{"compound": "SiI3CH3* on Cu(111)", "method": "rev-vdW-DF2", "shortest bond from adsorbate I to surface Cu [Å]": 2.88, "C-H bond length within the adsorbate [Å]": 1.10, "C-Si bond length within the adsorbate [Å]": 1.88, "longest Si-I bond length within the adsorbate [Å]": 2.52}